Relaxed structures from a DFT study of MoO2Cl2 adsorbed on Ge(111), with one Cl on each top Ge atom

They can include metastable forms and reference structures, such as a clean host or a free molecule. Learned potentials proposed many of the starting structures, and made any amorphous part.

A slab (Cl11Ge54H9MoO2), relaxed in r2SCAN+rVV10 with the first 27 atoms held:
77
Lattice="11.9997 0 0 -5.9999 10.3921 0 0 0 32" pbc="T T F"
H 0 0 5
H 4 0 5
H 8 0 5
H -2 3.464 5
H 2 3.464 5
H 6 3.464 5
H -4 6.928 5
H 0 6.928 5
H 4 6.928 5
Ge 0 0 6.541
Ge 4 0 6.541
Ge 8 0 6.541
Ge -2 3.464 6.541
Ge 2 3.464 6.541
Ge 6 3.464 6.541
Ge -4 6.928 6.541
Ge 0 6.928 6.541
Ge 4 6.928 6.541
Ge 0 2.309 7.357
Ge 4 2.309 7.357
Ge 8 2.309 7.357
Ge -2 5.773 7.357
Ge 2 5.773 7.357
Ge 6 5.773 7.357
Ge -4 9.237 7.357
Ge 0 9.237 7.357
Ge 4 9.237 7.357
Ge 0.003 2.307 9.793
Ge 4.003 2.307 9.793
Ge 8.003 2.308 9.794
Ge -1.998 5.772 9.793
Ge 2.003 5.772 9.793
Ge 6.004 5.771 9.793
Ge -3.997 9.236 9.792
Ge 0.002 9.236 9.793
Ge 4.003 9.237 9.793
Ge 2.004 1.152 10.614
Ge 6.005 1.152 10.616
Ge 10.004 1.153 10.616
Ge 0.004 4.616 10.612
Ge 4.005 4.616 10.612
Ge 8.005 4.616 10.617
Ge -1.996 8.08 10.614
Ge 2.004 8.081 10.612
Ge 6.005 8.081 10.612
Ge 2.006 1.151 13.063
Ge 6.006 1.151 13.065
Ge 10.006 1.153 13.066
Ge 0.006 4.615 13.059
Ge 4.006 4.613 13.059
Ge 8.008 4.615 13.066
Ge -1.995 8.08 13.063
Ge 2.004 8.081 13.059
Ge 6.008 8.081 13.06
Ge -1.99 3.461 13.847
Ge 2.006 3.46 13.836
Ge 6.007 3.461 13.841
Ge -3.993 6.923 13.842
Ge 0.007 6.923 13.835
Ge 4.008 6.924 13.827
Ge -5.993 10.388 13.842
Ge -1.993 10.388 13.842
Ge 2.008 10.388 13.841
Cl -1.971 3.468 15.999
Cl 2.005 3.462 15.99
Cl 6.002 3.462 15.997
Cl -3.991 6.922 15.996
Cl 0.011 6.915 15.989
Cl 4.021 6.927 15.985
Cl -5.989 10.383 15.996
Cl -1.988 10.386 15.997
Cl 2.011 10.376 15.997
O 0.753 5.056 18.669
Cl 3.954 4.747 18.945
Cl 2.086 7.983 18.935
Mo 2.032 5.796 19.461
O 1.739 5.632 21.102

A slab (Cl11Ge54H9MoO2), relaxed in r2SCAN+rVV10 with the first 27 atoms held:
77
Lattice="11.9997 0 0 -5.9999 10.3921 0 0 0 32" pbc="T T F"
H 0 0 5
H 4 0 5
H 8 0 5
H -2 3.464 5
H 2 3.464 5
H 6 3.464 5
H -4 6.928 5
H 0 6.928 5
H 4 6.928 5
Ge 0 0 6.541
Ge 4 0 6.541
Ge 8 0 6.541
Ge -2 3.464 6.541
Ge 2 3.464 6.541
Ge 6 3.464 6.541
Ge -4 6.928 6.541
Ge 0 6.928 6.541
Ge 4 6.928 6.541
Ge 0 2.309 7.357
Ge 4 2.309 7.357
Ge 8 2.309 7.357
Ge -2 5.773 7.357
Ge 2 5.773 7.357
Ge 6 5.773 7.357
Ge -4 9.237 7.357
Ge 0 9.237 7.357
Ge 4 9.237 7.357
Ge 0.005 2.308 9.793
Ge 4.002 2.308 9.793
Ge 8.003 2.308 9.793
Ge -1.997 5.771 9.794
Ge 2.004 5.769 9.793
Ge 6.002 5.771 9.794
Ge -3.998 9.235 9.794
Ge 0.002 9.235 9.793
Ge 4.003 9.235 9.793
Ge 2.005 1.151 10.616
Ge 6.004 1.152 10.611
Ge 10.006 1.153 10.609
Ge 0.005 4.616 10.616
Ge 4.006 4.615 10.619
Ge 8.004 4.616 10.615
Ge -1.996 8.079 10.614
Ge 2.005 8.078 10.61
Ge 6.004 8.08 10.616
Ge 2.005 1.151 13.065
Ge 5.998 1.153 13.057
Ge 10.008 1.154 13.055
Ge 0.007 4.615 13.065
Ge 4.006 4.615 13.069
Ge 8.004 4.615 13.064
Ge -1.996 8.078 13.062
Ge 2.004 8.076 13.056
Ge 6.004 8.079 13.066
Ge -1.993 3.461 13.838
Ge 2.008 3.458 13.846
Ge 6.008 3.457 13.847
Ge -3.994 6.923 13.842
Ge 0.005 6.925 13.84
Ge 4.004 6.925 13.844
Ge -5.995 10.389 13.842
Ge -1.995 10.384 13.842
Ge 2.005 10.389 13.813
Cl 0.004 0 15.997
Cl 4.028 -0.001 15.993
Cl 6.019 3.429 16
Cl -1.994 3.453 15.993
Cl 2.013 3.455 15.999
Cl -3.989 6.92 15.996
Cl 0.014 6.938 15.995
Cl 4 6.927 15.999
Cl 2.045 10.372 15.973
O 5.579 1.226 18.541
Cl 8.712 1.827 19.039
Cl 1.13 8.829 19.068
Mo 6.851 0.636 19.462
O 6.417 0.851 21.066

A slab (Cl11Ge54H9MoO2), relaxed in r2SCAN+rVV10 with the first 27 atoms held:
77
Lattice="11.9997 0 0 -5.9999 10.3921 0 0 0 32" pbc="T T F"
H 0 0 5
H 4 0 5
H 8 0 5
H -2 3.464 5
H 2 3.464 5
H 6 3.464 5
H -4 6.928 5
H 0 6.928 5
H 4 6.928 5
Ge 0 0 6.541
Ge 4 0 6.541
Ge 8 0 6.541
Ge -2 3.464 6.541
Ge 2 3.464 6.541
Ge 6 3.464 6.541
Ge -4 6.928 6.541
Ge 0 6.928 6.541
Ge 4 6.928 6.541
Ge 0 2.309 7.357
Ge 4 2.309 7.357
Ge 8 2.309 7.357
Ge -2 5.773 7.357
Ge 2 5.773 7.357
Ge 6 5.773 7.357
Ge -4 9.237 7.357
Ge 0 9.237 7.357
Ge 4 9.237 7.357
Ge 0.004 2.307 9.794
Ge 4.002 2.307 9.793
Ge 8.003 2.308 9.793
Ge -1.997 5.771 9.793
Ge 2.002 5.771 9.793
Ge 6.003 5.771 9.793
Ge -3.997 9.237 9.793
Ge 0.002 9.236 9.793
Ge 4.003 9.236 9.793
Ge 2.005 1.152 10.619
Ge 6.004 1.152 10.613
Ge 10.005 1.152 10.614
Ge 0.004 4.615 10.614
Ge 4.004 4.615 10.612
Ge 8.004 4.616 10.615
Ge -1.996 8.08 10.614
Ge 2.004 8.08 10.611
Ge 6.005 8.08 10.612
Ge 2.008 1.15 13.07
Ge 6.004 1.151 13.061
Ge 10.006 1.152 13.062
Ge 0.005 4.615 13.062
Ge 4.006 4.613 13.06
Ge 8.005 4.615 13.064
Ge -1.995 8.08 13.061
Ge 2.003 8.081 13.058
Ge 6.007 8.08 13.06
Ge -1.993 3.46 13.841
Ge 2.007 3.461 13.842
Ge 6.007 3.459 13.841
Ge -3.993 6.924 13.841
Ge 0.006 6.924 13.835
Ge 4.006 6.924 13.828
Ge -5.994 10.387 13.842
Ge -1.99 10.386 13.848
Ge 2.006 10.389 13.835
Cl -1.986 3.456 15.996
Cl 2.011 3.47 15.997
Cl 6.007 3.457 15.995
Cl -3.991 6.925 15.995
Cl 0.01 6.93 15.989
Cl 4.015 6.919 15.986
Cl -1.97 10.374 16
Cl 2.003 10.383 15.989
Cl 6 10.379 15.997
O 0.712 8.823 18.66
Cl 2.049 5.899 18.944
Cl 3.912 9.137 18.945
Mo 1.99 8.088 19.46
O 1.691 8.26 21.099
